compound, symmetry, case, theory, remark, Arrhenius activation energy at 300 °C of the net-transport (not tracer) diffusivity of Pt [eV], log10 of the net-transport (not tracer) diffusivity of Pt in cm²/s at 100 °C, log10 of the net-transport (not tracer) diffusivity of Pt in cm²/s at 300 °C, log10 of the net-transport (not tracer) diffusivity of Pt in cm²/s at 400 °C
PtAl2, Fm-3m, stoichiometric crystal, PBEsol + transition-state theory with r2SCAN vibrations, the same calculation in r2SCAN missed its lab check on diffusion in compounds; a lower path may exist, 2.87, -40.4, -26.9, -23.1